Simulation summary

boron on the silicon site near the interface of nitrided SiO2 on 4H-SiC(11-20), site 1.9 Å into 4H-SiC from slab interface 1 / DFT (r2SCAN) (remark: one site in one model; shallow levels aren't counted) / stable charge state in the p-type limit (EF at the top of the 4H-SiC valence band) 0.00 e / stable charge state for EF at the 4H-SiC conduction band minimum -1 e